{"formula": "WNbTiO₈", "sg": "Amm2", "case": "Nb-site Ta, 1 in 4", "xc": "r²SCAN", "a-axis length [Å]": 3.831, "b [Å]": 6.616, "unit-cell parameter c [Å]": 10.16, "average distance from the dopant site to its 7 nearest neighbors [Å]": 2.030, "change in cell volume per atom [%]": 0.186}
{"formula": "trigonal Ti₂C", "sg": "R3̄m", "case": "C-site P, 1 in 12", "xc": "r2SCAN+D3(BJ)", "remark": "doubtful: it includes the strain energy of another functional's geometry", "substitution energy E_sub [eV]": 0.69}